DFT results

NaLiTa₂O₄ (space group No. 160)
functional: r²SCAN
hydrostatic piezoelectric coefficient: 0.5 pC/N
least principal strain coefficient in a field along the polar axis: -0.3 pC/N
largest piezoelectric shear coefficient: 20.1 pC/N
largest coupling of a shear thickness vibration: 9.8 %

lead difluoride (PbF₂) (space group No. 186)
functional: r²SCAN
hydrostatic piezoelectric coefficient: 33.0 pC/N
least principal strain coefficient in a field along the polar axis: 3.8 pC/N
largest piezoelectric shear coefficient: 129.9 pC/N
largest coupling of a shear thickness vibration: 39.9 %

Na₂MgGeS₄ (space group No. 7)
functional: r2SCAN+rVV10
hydrostatic piezoelectric coefficient: 30.0 pC/N
largest piezoelectric shear coefficient: 38.9 pC/N
largest coupling of a shear thickness vibration: 21.5 %

Er₃CuSiS₇ (space group No. 173)
functional: r²SCAN
hydrostatic piezoelectric coefficient: 12.8 pC/N
least principal strain coefficient in a field along the polar axis: -16.5 pC/N
largest piezoelectric shear coefficient: 49.6 pC/N
largest coupling of a shear thickness vibration: 23.1 %

Dy₃GaO₆ (space group No. 36)
functional: r²SCAN
hydrostatic piezoelectric coefficient: 0.1 pC/N
least principal strain coefficient in a field along the polar axis: -1.0 pC/N
largest piezoelectric shear coefficient: 6.2 pC/N
largest coupling of a shear thickness vibration: 1.7 %

lithium tetrachlorogallate (LiGaCl₄) (space group No. 82)
functional: r2SCAN+rVV10
hydrostatic piezoelectric coefficient: 0.0 pC/N
largest piezoelectric shear coefficient: 30.0 pC/N
largest coupling of a shear thickness vibration: 4.9 %

chalcopyrite-type NaPN₂
functional: r²SCAN
hydrostatic piezoelectric coefficient: 0.0 pC/N
largest piezoelectric shear coefficient: 22.6 pC/N
largest coupling of a shear thickness vibration: 10.7 %

LaYO2Se (space group P3m1)
functional: r²SCAN
hydrostatic piezoelectric coefficient: 0.8 pC/N
least principal strain coefficient in a field along the polar axis: -0.9 pC/N
largest piezoelectric shear coefficient: 4.4 pC/N
largest coupling of a shear thickness vibration: 0.6 %